At the PET-OMAD-S (machine-learned potential) level, RuPd in P4/mmm (remark: doubtful: the cell and its end members may not have kept one structure) shows an energy of mixing from Pd and Ru in the Fm-3m structure of 227.4 meV/atom.